Pd5In4 [P4/m] by r2SCAN → total magnetic moment per atom 0.00 μB/atom
tetragonal CsTlTiO$_{4}$ [I$\bar{4}$, no. 82] by PBE → total magnetic moment per atom 0.00 μB/atom
MnNiBe2 [Fm-3m] by r2SCAN → total magnetic moment per atom 0.83 μB/atom
SrMnO2 [P21/c] by r²SCAN+U → total magnetic moment per atom 0.00 μB/atom
tetragonal K$_{2}$PtI$_{4}$Cl$_{2}$ [I4/mmm, no. 139] by r²SCAN+rVV10 → total magnetic moment per atom 0.00 μB/atom
monoclinic CuMnVO$_{5}$ [C2/c, no. 15] by r2SCAN → total magnetic moment per atom 0.38 μB/atom
ThO(CN2) [P21/m] by r2SCAN → total magnetic moment per atom 0.00 μB/atom
CeMn3Cr4O12 [Im-3] by r²SCAN+U → total magnetic moment per atom 1.15 μB/atom
mawsonite Cu$_{6}$Fe$_{2}$SnS$_{8}$ by PBE → total magnetic moment per atom 0.00 μB/atom
CsHgBrCl2 [P4/mmm] by r²SCAN+rVV10 → total magnetic moment per atom 0.00 μB/atom
CuV2O6 [P-1] by r2SCAN (remark: the magnetic order is undecided) → total magnetic moment per atom 0.11 μB/atom
trigonal MgZn$_{2}$P$_{2}$ [P$\bar{3}$m1, no. 164] by r2SCAN → total magnetic moment per atom 0.00 μB/atom
B2 lead selenide by PBE → total magnetic moment per atom 0.00 μB/atom
rhombohedral CaCoTc$_{2}$O$_{6}$ [R3, no. 146] by r²SCAN+U → total magnetic moment per atom 0.30 μB/atom
hexagonal LaHBr$_{2}$ [P6$_{3}$/mmc, no. 194] by rev-vdW-DF2 → total magnetic moment per atom 0.00 μB/atom
Sr3Be2O5 [P21/c] by HSE06 → total magnetic moment per atom 0.00 μB/atom